First-principles data

monoclinic HfO2 [P21/c], Ba on Hf's site next to Ti on Hf's site, charge -1, spin 1/2, about C1 symmetry, nucleus: Hf with 7 O at 1.98 to 2.31 Å, 2.23 Å from the atom with the most spin by PBEsol on HSE06 geometries (remark: this charge is never the stable one; the isotropic part lacks core polarization) => isotropic hyperfine coupling constant of ¹⁷⁷Hf -14.0 MHz, dipolar ¹⁷⁷Hf hyperfine coupling constant T (A∥ = a_iso + 2T) 0.38 MHz